Calculated properties

Within HSE06, F on O's site next to a vacancy of Al in α-Al2O3 (R-3c) (charge -1, spin 1/2, about C1 symmetry, nucleus: Al with 6 O at 1.75 to 2.08 Å, 1.94 Å from the atom with the most spin) (remark: the isotropic part lacks core polarization) is found to have an isotropic ²⁷Al hyperfine coupling a of -15.2 MHz and an axial ²⁷Al hyperfine coupling b (A∥ = a + 2b) of 1.27 MHz.

A P_N center in w-aluminum nitride (charge +3, spin 1/2, about C1 symmetry, nucleus: Al with 4 N at 1.87 to 1.91 Å, 4.97 Å from the atom with the most spin) was studied in HSE06 (remark: a lower, rearranged state exists; the isotropic part lacks core polarization), where its isotropic ²⁷Al hyperfine coupling a equals 7.72 MHz and its axial ²⁷Al hyperfine coupling b (A∥ = a + 2b) equals 1.92 MHz.